{"compound": "Li3VO4", "space_group": "No. 31", "method": "r2SCAN", "density [g/cm³]": 2.69, "energy above competing phases [meV/atom]": -154, "cohesive energy [eV/atom]": 5.15}
{"compound": "TaReIrAl", "space_group": "No. 216", "method": "r2SCAN", "shear modulus [GPa]": 147, "Young's modulus [GPa]": 374}
{"compound": "MgNbWO6", "space_group": "P21212", "method": "r²SCAN+U", "density [g/cm³]": 6.49, "energy above competing phases [meV/atom]": 20}
{"compound": "Li2Cu2SiTe3Se", "space_group": "No. 62", "system": "hydrogen interstitial (H_i)", "method": "r²SCAN, against HSE06's band edges", "formation energy of interstitial H⁺ at the valence-band top [eV]": 0.88}
{"compound": "Cd2GeSiP4", "space_group": "No. 82", "method": "r²SCANh", "calculated band gap [eV]": 2.13}
{"compound": "MnFeOs2", "space_group": "No. 63", "method": "r2SCAN", "magnetic moment [μB per atom]": 0.03}
{"compound": "NaBe2AlO4", "space_group": "R-3m", "system": "neutral O vacancy, O-rich", "method": "r2SCAN", "formation energy [eV]": 7.55}
{"compound": "Ca2GeN2", "space_group": "No. 135", "method": "r2SCAN", "volume [Å³ per atom]": 15.6}
{"compound": "HgCdSnGeAs4", "space_group": "No. 82", "system": "face: (0 0 1)", "method": "r²SCAN+rVV10", "mean surface energy of the equilibrium shape [J/m²]": 0.60, "flatness of the equilibrium shape": 1.04, "elongation of the equilibrium shape": 1, "sphericity of the equilibrium shape": 0.96, "formation energy of a 5 nm particle [eV per atom]": 0.080, "share of the equilibrium shape on {001} [%]": 7}
{"compound": "BaCu2Te2", "space_group": "Pnma", "method": "r2SCAN", "formation energy [eV per atom]": -0.86}
{"compound": "Ge4Se3S", "space_group": "R-3m", "method": "r²SCAN+rVV10", "density [g/cm³]": 5.02, "energy above competing phases [meV/atom]": 10, "cohesive energy [eV/atom]": 3.67}
{"compound": "MgHfGe3O9", "space_group": "No. 2", "system": "neutral missing oxygen atom (VO), O-rich", "method": "r2SCAN", "formation energy [eV]": 4.33}
{"compound": "ThZr3S8", "space_group": "No. 164", "system": "neutral missing sulfur atom (VS)", "method": "r²SCAN+D4", "change of the net moment by a vacancy [μB]": 1.81}
{"compound": "cotunnite HfO2", "space_group": "Pnma", "method": "r2SCAN", "formation energy [eV per atom]": -3.69, "measured": "HfO2 (phase not stated): formation enthalpy = -271.5 kcal/mol (298 K)"}
{"compound": "PdPtSi", "space_group": "No. 119", "method": "r2SCAN", "density [g/cm³]": 11.88, "energy above competing phases [meV/atom]": 30, "cohesive energy [eV/atom]": 5.53, "states at Fermi level [per eV per atom]": 0.31}
{"compound": "CsNb16Si4Te16", "space_group": "No. 12", "method": "r²SCAN+rVV10", "formation energy [eV per atom]": -0.76}